First-principles data

Calculations on As on Si's site next to a vacancy of C in 4H-SiC (P63mc) (4H polytype, charge +2, spin 1/2, on the hexagonal site of C and the hexagonal site of Si, about C3v symmetry, nucleus: C with 3 Si at 1.89 to 1.90 Å and 1 As at 1.95 Å, 1.95 Å from the atom with the most spin, mean of 3 alike) with PBEsol on HSE06 geometries yield an isotropic ¹³C hyperfine coupling constant of 13.3 MHz, an axial component b of the carbon-13 hyperfine tensor (A∥ = a + 2b) of 5.06 MHz and a spin density integrated over the atom's Voronoi cell of 0.049 electrons.